DFT results

| Formula | Symmetry | Theory | Bulk elastic modulus [GPa] |
|---|---|---|---|
| Hf2SnO2 | I4/mmm | r2SCAN | 154 |